Calculated properties

When the etch step (*Ge)(*Si)GeCl2 + Cl(g) → (*Si)GeCl3 + *Ge• (Cl• breaking the Ge-Ge back bond; once the site has reacted with 1 Cl2) on Si<sub>0.5</sub>Ge<sub>0.5</sub>(100)-(2×1) slab with every dimer atom bonded to a single Cl (at a site where one Ge atom starts bonded to Cl at 2.18, Cl at 2.27, Si at 2.44, Ge at 2.53 Å, 1.22 nm² cell) is calculated with r2SCAN+rVV10 (remark: includes the strain of a crowded layer; one random arrangement of the alloy; the saddle may be that of another motion), the interatomic Ge-Cl distance in the activated complex (bond made by the reaction) is 3.52 angstrom, the r‡(Ge-Ge), bond cleaved in the reaction is 2.56 angstrom and the lower limit of the imaginary vibrational frequency at the transition state is 35 cm-1.